DFT results

Q: What does r2SCAN meta-GGA give for CsK₂Mg₃H₉ in R3̄m?
A: The magnitude of the K quadrupole coupling constant is 0.825 MHz and the max. NQR freq. (K) is 0.412 MHz.

Q: What does r2SCAN meta-GGA give for TiV₂Pd in Ama2?
A: The magnitude of the Pd quadrupole coupling constant is 16.4 MHz and the max. NQR freq. (Pd) is 4.66 MHz.

Task: estimate the r²SCAN+rVV10 result for RbNpS₂ in P6₃/mmc.
Answer: magnitude of the S quadrupole coupling constant 0.300 MHz and max. NQR freq. (S) 0.151 MHz

Q: What does r2SCAN meta-GGA give for YbCuGe in P6₃/mmc?
A: The magnitude of the Ge quadrupole coupling constant is 10.9 MHz and the max. NQR freq. (Ge) is 1.82 MHz.

Task: estimate the r2SCAN meta-GGA result for Ca₂LaMg in P4mm.
Answer: magnitude of the Mg quadrupole coupling constant 1.62 MHz and max. NQR freq. (Mg) 0.487 MHz

Q: What does r2SCAN meta-GGA give for RbV₂SbO₈ in C2/m?
A: The magnitude of the V quadrupole coupling constant is 3.14 MHz, the max. NQR freq. (V) is 0.646 MHz, the Vzz at the Sb nucleus is -1.99 ×10²¹ V/m², the asymmetry parameter of the electric field gradient at Sb is 0.73, the magnitude of the Sb quadrupole coupling constant is 26.2 MHz and the max. NQR freq. (Sb) is 7.24 MHz.

Q: What does r2SCAN meta-GGA give for Ca2Pd4InSn3 in P-4m2?
A: The magnitude of the In quadrupole coupling constant is 82.8 MHz and the max. NQR freq. (In) is 13.8 MHz.

Task: estimate the r2SCAN meta-GGA result for SrPd2Bi in Pna21.
Answer: magnitude of the Bi quadrupole coupling constant 321 MHz and max. NQR freq. (Bi) 52.4 MHz